{"compound": "ordered Ga0.5Al0.5N", "space_group": "#166", "method": "PBE", "lattice constant a [Å]": 2.951, "lattice constant c [Å]": 14.46, "density [g/cm³]": 5.696, "mean distance to the nearest neighbour [Å]": 2.071, "mean distance from Al to its 6 nearest neighbours [Å]": 2.055}
{"compound": "B2 ZnAu", "space_group": "Pm-3m", "method": "r²SCAN", "lattice constant a [Å]": 3.151, "experiment": "a = 3.152 Å (CsCl type (B2))"}
{"compound": "Si2CO6", "space_group": "C2", "system": "Al substituting for C, 1 in 4", "method": "LDA", "lattice constant a [Å]": 7.771, "lattice constant b [Å]": 4.826, "lattice constant c [Å]": 5.088, "mean distance from the doped site to its 4 nearest neighbours [Å]": 1.708, "change in volume per atom [%]": 6.159}
{"compound": "ordered In0.5Al0.5P0.5As0.5", "space_group": "#160", "method": "PBEsol", "lattice constant a [Å]": 4.088, "lattice constant c [Å]": 19.95}
{"compound": "Ga6As5Sb", "space_group": "#146", "system": "Ge_{Ga} (site 3 of 4), 1 in 12", "method": "PBEsol", "lattice constant a [Å]": 7.033, "lattice constant c [Å]": 20.02, "mean distance from the doped site to its 4 nearest neighbours [Å]": 2.556, "change in volume per atom [%]": 0.939}
{"compound": "CuCrSe2 (copper chromium diselenide)", "space_group": "#160", "method": "r²SCAN", "lattice constant a [Å]": 3.724, "lattice constant c [Å]": 19.07, "experiment": "a = 3.669, c = 19.4 Å"}
{"compound": "HfNb3N4", "space_group": "#44", "method": "PBEsol", "lattice constant a [Å]": 2.990, "lattice constant b [Å]": 10.97, "lattice constant c [Å]": 5.186}
{"compound": "AlN", "system": "sheet", "method": "PBEsol", "lattice constant a [Å]": 3.115, "mean distance to the nearest neighbour [Å]": 1.799, "height between the outermost atoms [Å]": 0.000, "mean distance from N to its 3 nearest neighbours [Å]": 1.799}
{"compound": "CoAg", "space_group": "#166", "method": "PBEsol", "lattice constant a [Å]": 2.669, "lattice constant c [Å]": 13.31, "density [g/cm³]": 10.12, "mean distance to the nearest neighbour [Å]": 2.669, "mean distance from Ag to its 12 nearest neighbours [Å]": 2.685}
{"compound": "ordered Mg0.6Zn0.4O", "space_group": "#139", "system": "Cd_{Mg} (site 1 of 2), 1 in 15", "method": "r²SCAN", "lattice constant a [Å]": 3.011, "lattice constant c [Å]": 21.27, "mean distance from the doped site to its 6 nearest neighbours [Å]": 2.246, "change in volume per atom [%]": 1.741}
{"compound": "Si2CGe", "space_group": "#115", "system": "Bi_{Ge}, 1 in 8", "method": "PBEsol", "lattice constant a [Å]": 3.438, "lattice constant c [Å]": 10.37, "mean distance from the doped site to its 4 nearest neighbours [Å]": 2.697, "change in volume per atom [%]": 1.412}
{"compound": "Ni2In3", "system": "(0001) film, about 10 Å thick", "method": "LDA", "lattice constant a [Å]": 4.303, "mean distance to the nearest neighbour [Å]": 2.591, "height between the outermost atoms [Å]": 8.833}